hydroxylated monoclinic HfO2(-111), with 2.3 terminal OH and 2.3 bridging OH per nm², adsorbed product of the step O-H* + InMe3 → O-InMe2* + CH4, coverage 0.76 per nm²
functional: r²SCAN on r²SCAN+rVV10 geometries
remark: the product may have lower forms
vacuum level (VL) shift due to the adsorbate, referenced to the adsorbate-free surface: -0.25 eV

hydroxylated α-Al2O3(0001), with 15.3 bridging OH per nm², adsorbed product of the step O-AlEt2* + O3 → O-AlEt(CH2CH2-OOOH)* (earlier: AlEt3 monomer binds at O-H and loses Et as C2H6), coverage 0.73 per nm²
functional: r²SCAN on r²SCAN+rVV10 geometries
remark: the product may have lower forms
vacuum level (VL) shift due to the adsorbate, referenced to the adsorbate-free surface: 0.76 eV

low-cristobalite SiO2 (101) facet terminated by single silanols at 4.9/nm², adsorbed product of the step O-SiMe(OMe)2* + O3 → O-Si(OMe)2(OOOMe)* (earlier: SiMe(OMe)3 binds at O-H and loses OMe as MeOH), adsorbed at an areal density of 0.61/nm²
functional: r²SCAN on r²SCAN+rVV10 geometries
remark: the product may have lower forms
vacuum level (VL) shift due to the adsorbate, referenced to the adsorbate-free surface: -0.28 eV

pristine monoclinic ZrO2(-111), intact adsorbed Ta(NMe2)5, adsorbed at an areal density of 0.75/nm²
functional: r²SCAN on r²SCAN+rVV10 geometries
remark: partly dissociated, with a bond stretched by over 18%
vacuum level (VL) shift due to the adsorbate, referenced to the adsorbate-free surface: -0.88 eV

OH/H-terminated Ge(100)-(2×1) (one of each per dimer, all OH on the same side of the dimer row), reacted SiH2I2 (split into H3IO2Si (with H2O2 from the slab, with no bond to the surface), H (on Ge) and I (on Ge)), adsorbed at an areal density of 0.78/nm²
functional: r²SCAN on r²SCAN+rVV10 geometries
remark: other products may be lower
vacuum level (VL) shift due to the adsorbate, referenced to the adsorbate-free surface: 0.24 eV

a-Si3N4 whose surface holds 4.3 F and 4.3 NH per nm², intact adsorbed HNMe2, adsorbed at an areal density of 0.86/nm²
functional: r²SCAN on r²SCAN+rVV10 geometries
remark: one small patch, and a learned potential made the glass; the surface is metastable, as it has a lower form
vacuum level (VL) shift due to the adsorbate, referenced to the adsorbate-free surface: -0.76 eV